DFT results

Mg8SnGe3 in Pm-3m, No. 221 / hybrid DFT (HSE06) (remark: doubtful: it includes the strain energy of another functional's geometry) / energy relative to the composition-weighted average of Mg2Ge and Mg2Sn in their Fm-3m forms: 13.91 meV/atom